Crystal	Symmetry	Functional	Remark	Result
Cd<sub>4</sub>MnSe<sub>5</sub>	R3m	MACE-MPA-0 (machine-learned potential)	-	shear modulus (VRH average) 12.95 GPa; Hill-averaged Young's modulus 35.12 GPa; second-order elastic constant C<sub>11</sub> 63.26 GPa; second-order elastic constant C<sub>12</sub> 32.50 GPa; second-order elastic constant C<sub>13</sub> 27.45 GPa; second-order elastic constant C<sub>33</sub> 64.28 GPa
Mo<sub>3</sub>S<sub>8</sub>W	Pmm2	PET-OMat-S+D3(BJ) (machine-learned potential)	-	shear modulus (VRH average) 36.96 GPa; Hill-averaged Young's modulus 91.97 GPa; Poisson's ratio (Voigt–Reuss–Hill average) 0.244
AlSb<sub>2</sub>Tl	P-4m2	SevenNet-l3i5 (machine-learned potential)	-	shear modulus (VRH average) 10.58 GPa; Hill-averaged Young's modulus 28.97 GPa; second-order elastic constant C<sub>11</sub> 55.61 GPa; second-order elastic constant C<sub>12</sub> 27.89 GPa; second-order elastic constant C<sub>13</sub> 30.25 GPa; second-order elastic constant C<sub>33</sub> 46.49 GPa
In4As3N	P-43m	PBEsol	doubtful: differences from other cells or methods may come from unequal k-meshes, smearings or other settings	shear modulus (VRH average) 25.30 GPa; Hill-averaged Young's modulus 67.46 GPa; second-order elastic constant C<sub>11</sub> 91.63 GPa; second-order elastic constant C<sub>12</sub> 55.32 GPa; second-order elastic constant C<sub>44</sub> 31.60 GPa; Poisson's ratio (Voigt–Reuss–Hill average) 0.333